Simulation summary

r2SCAN run on In₂MoO₆ [P4₂/mnm, No. 136] finished: u_rms,∥c(In, 298 K) = 0.060 Å, rms displacement of In perpendicular to c at 298 K = 0.078 Å, u_rms,∥c(Mo, 298 K) = 0.057 Å, rms displacement of Mo perpendicular to c at 298 K = 0.067 Å, u_rms,∥c(O, 298 K) = 0.076 Å, rms displacement of O perpendicular to c at 298 K = 0.086 Å
r2SCAN run on Ca2MgO3 [P-3m1] finished: u_rms,∥c(Ca, 298 K) = 0.069 Å, rms displacement of Ca perpendicular to c at 298 K = 0.066 Å, u_rms,∥c(Mg, 298 K) = 0.072 Å, rms displacement of Mg perpendicular to c at 298 K = 0.085 Å, u_rms,∥c(O, 298 K) = 0.072 Å, rms displacement of O perpendicular to c at 298 K = 0.074 Å
r2SCAN run on chalcopyrite BeSnAs₂ finished: u_rms,∥c(Be, 298 K) = 0.097 Å, rms displacement of Be perpendicular to c at 298 K = 0.098 Å, u_rms,∥c(Sn, 298 K) = 0.088 Å, rms displacement of Sn perpendicular to c at 298 K = 0.087 Å, u_rms,∥c(As, 298 K) = 0.085 Å, rms displacement of As perpendicular to c at 298 K = 0.085 Å
r2SCAN run on Gd₂CuO₄ [Cmce, No. 64] finished: square root of the a-axis mean-square displacement of O at 298 K = 0.103 Å, rms displacement of O along the b axis at 298 K = 0.078 Å, u_rms,∥c(O, 298 K) = 0.079 Å
r2SCAN run on RbZn₄As₃ [P4/mmm, No. 123] finished: u_rms,∥c(Rb, 298 K) = 0.160 Å, rms displacement of Rb perpendicular to c at 298 K = 0.158 Å, u_rms,∥c(Zn, 298 K) = 0.149 Å, rms displacement of Zn perpendicular to c at 298 K = 0.123 Å, u_rms,∥c(As, 298 K) = 0.114 Å, rms displacement of As perpendicular to c at 298 K = 0.119 Å
r2SCAN run on Sr₂CaF₆ [Immm, No. 71] finished: square root of the a-axis mean-square displacement of Sr at 298 K = 0.080 Å, rms displacement of Sr along the b axis at 298 K = 0.080 Å, u_rms,∥c(Sr, 298 K) = 0.081 Å, square root of the a-axis mean-square displacement of Ca at 298 K = 0.089 Å, rms displacement of Ca along the b axis at 298 K = 0.085 Å, u_rms,∥c(Ca, 298 K) = 0.082 Å
r2SCAN run on Ba3Ga2Ge4O14 [P321] finished: u_rms,∥c(O, 298 K) = 0.087 Å, rms displacement of O perpendicular to c at 298 K = 0.093 Å
r2SCAN run on AlTiN₂ [P4/mmm, No. 123] finished: u_rms,∥c(Al, 298 K) = 0.067 Å, rms displacement of Al perpendicular to c at 298 K = 0.060 Å, u_rms,∥c(Ti, 298 K) = 0.053 Å, rms displacement of Ti perpendicular to c at 298 K = 0.053 Å, u_rms,∥c(N, 298 K) = 0.060 Å, rms displacement of N perpendicular to c at 298 K = 0.056 Å
r2SCAN run on Ba₂MgO₃ [C2/c, No. 15] finished: square root of the a-axis mean-square displacement of Ba at 298 K = 0.104 Å, rms displacement of Ba along the b axis at 298 K = 0.089 Å, u_rms,∥c(Ba, 298 K) = 0.087 Å, square root of the a-axis mean-square displacement of Mg at 298 K = 0.081 Å, rms displacement of Mg along the b axis at 298 K = 0.081 Å, u_rms,∥c(Mg, 298 K) = 0.078 Å
r2SCAN run on CaP [P-62m] finished: u_rms,∥c(Ca, 298 K) = 0.091 Å, rms displacement of Ca perpendicular to c at 298 K = 0.090 Å, u_rms,∥c(P, 298 K) = 0.085 Å, rms displacement of P perpendicular to c at 298 K = 0.091 Å
r2SCAN+rVV10 run on Cs₃Na₂SnP₃ [Cmce, No. 64] finished: square root of the a-axis mean-square displacement of Cs at 298 K = 0.165 Å, rms displacement of Cs along the b axis at 298 K = 0.156 Å, u_rms,∥c(Cs, 298 K) = 0.143 Å, square root of the a-axis mean-square displacement of Na at 298 K = 0.130 Å, rms displacement of Na along the b axis at 298 K = 0.133 Å, u_rms,∥c(Na, 298 K) = 0.151 Å
r2SCAN run on IrSe2F [C2/m] finished: square root of the a-axis mean-square displacement of Ir at 298 K = 0.068 Å, rms displacement of Ir along the b axis at 298 K = 0.082 Å, u_rms,∥c(Ir, 298 K) = 0.067 Å, square root of the a-axis mean-square displacement of Se at 298 K = 0.079 Å, rms displacement of Se along the b axis at 298 K = 0.093 Å, u_rms,∥c(Se, 298 K) = 0.079 Å
r2SCAN run on Ni3PtSi4 [P21/m] finished: square root of the a-axis mean-square displacement of Si at 298 K = 0.071 Å, rms displacement of Si along the b axis at 298 K = 0.070 Å, u_rms,∥c(Si, 298 K) = 0.072 Å
r2SCAN run on BaSrCu₂Se₂F₂ [P4mm, No. 99] finished: u_rms,∥c(Ba, 298 K) = 0.103 Å, rms displacement of Ba perpendicular to c at 298 K = 0.091 Å, u_rms,∥c(Sr, 298 K) = 0.103 Å, rms displacement of Sr perpendicular to c at 298 K = 0.096 Å, u_rms,∥c(Cu, 298 K) = 0.135 Å, rms displacement of Cu perpendicular to c at 298 K = 0.194 Å
r2SCAN run on SrNbF₇ [P2₁/m, No. 11] finished: square root of the a-axis mean-square displacement of F at 298 K = 0.124 Å, rms displacement of F along the b axis at 298 K = 0.134 Å, u_rms,∥c(F, 298 K) = 0.126 Å
r2SCAN run on LaBiO₄ [P2₁/c, No. 14] finished: square root of the a-axis mean-square displacement of O at 298 K = 0.097 Å, rms displacement of O along the b axis at 298 K = 0.090 Å, u_rms,∥c(O, 298 K) = 0.093 Å